{"formula": "MnSeO₃", "sg": "Pnma", "xc": "r2SCAN+U", "magnetization M [Bohr magnetons per atom]": 0.00}